Simulation summary

Task: estimate the r2SCAN result for SrCaPd (space group P21/c, No. 14).
Answer: position of the lowest plasmon resonance 6.63 eV and bandwidth of hyperbolic dispersion 0.00 eV

Q: What does r2SCAN give for YbHgSn (space group P63mc)?
A: The position of the lowest plasmon resonance is 10.82 eV and the bandwidth of hyperbolic dispersion is 0.00 eV.

Task: estimate the r2SCAN result for Ta2RhAl3 (space group P63/mmc).
Answer: position of the lowest plasmon resonance 19.26 eV and bandwidth of hyperbolic dispersion 0.00 eV

Task: estimate the r2SCAN result for DyRh4B4 (space group P42/nmc, No. 137).
Answer: position of the lowest plasmon resonance 17.83 eV

Task: estimate the r2SCAN result for ZrCuGa (space group P63/mmc, No. 194).
Answer: position of the lowest plasmon resonance 14.56 eV

Q: What does r2SCAN+rVV10 give for As8Te3 (space group R-3m, No. 166)?
A: The position of the lowest plasmon resonance is 18.45 eV and the bandwidth of hyperbolic dispersion is 0.00 eV.

Task: estimate the r2SCAN result for U2N2Se (space group P-3m1, No. 164).
Answer: position of the lowest plasmon resonance 13.99 eV and bandwidth of hyperbolic dispersion 0.00 eV

Task: estimate the r2SCAN result for CeMgPt (space group P-62m, No. 189).
Answer: position of the lowest plasmon resonance 11.11 eV

Task: estimate the r2SCAN result for Pt2RhSn (space group P4/mmm, No. 123).
Answer: position of the lowest plasmon resonance 19.18 eV

Q: What does r2SCAN give for HoRh4B4 (space group P42/nmc, No. 137)?
A: The position of the lowest plasmon resonance is 17.88 eV.

Q: What does r2SCAN give for Y2RhIr3Si4 (space group P-4m2, No. 115)?
A: The position of the lowest plasmon resonance is 17.17 eV.

Q: What does r2SCAN give for shandite-type Pd3Tl2S2?
A: The position of the lowest plasmon resonance is 17.22 eV.

Q: What does r2SCAN give for Mg3Pd (space group P63cm, No. 185)?
A: The position of the lowest plasmon resonance is 11.19 eV.

Task: estimate the r2SCAN result for Mn2Co4GaSi (space group R-3m, No. 166).
Answer: position of the lowest plasmon resonance 17.63 eV and bandwidth of hyperbolic dispersion 0.00 eV

Q: What does r2SCAN give for Ca2In3Sn3 (space group Pmmm, No. 47)?
A: The position of the lowest plasmon resonance is 12.02 eV.

Task: estimate the r2SCAN result for Sc4Ir7Ge6 (space group Im-3m).
Answer: position of the lowest plasmon resonance 19.59 eV

Q: What does r2SCAN give for antiperovskite SrPt3P?
A: The position of the lowest plasmon resonance is 13.03 eV and the bandwidth of hyperbolic dispersion is 0.00 eV.

Task: estimate the r2SCAN result for Mg5Pd2 (space group P63/mmc, No. 194).
Answer: position of the lowest plasmon resonance 9.58 eV

Task: estimate the r2SCAN result for YMgPt2Al2 (space group P-3m1, No. 164).
Answer: position of the lowest plasmon resonance 7.75 eV

Q: What does r2SCAN+rVV10 give for PdTe2 (space group C2/m)?
A: The position of the lowest plasmon resonance is 17.23 eV.

Q: What does r2SCAN give for Cu3SbSe4 (space group P-43m)?
A: The position of the lowest plasmon resonance is 16.54 eV.

Task: estimate the r2SCAN+rVV10 result for Pt3Se4 (space group R-3m, No. 166).
Answer: position of the lowest plasmon resonance 20.94 eV and bandwidth of hyperbolic dispersion 0.00 eV

Task: estimate the r2SCAN result for Nb6PdAu (space group Pm-3, No. 200).
Answer: position of the lowest plasmon resonance 16.31 eV

Task: estimate the r2SCAN result for Rh3Te2 (space group Cmcm, No. 63).
Answer: position of the lowest plasmon resonance 21.72 eV